1. Pb3S2I2 (C2/m): DFT (PBEsol) average electron effective mass 0.30 mₑ